Calculated properties

HSE06 gives YIrAl2 (space group Cmcm) a volume of 19.0 Å³ per atom. r2SCAN gives tetragonal Al4 As4 In1 Sb1 (space group I-4m2) a density of 4.250 g/cm³, a mean distance to the nearest neighbour of 2.510 Å, a lattice constant a of 4.145 Å, a lattice constant c of 29.29 Å and a mean distance from the In site to its 4 nearest neighbours of 2.621 Å.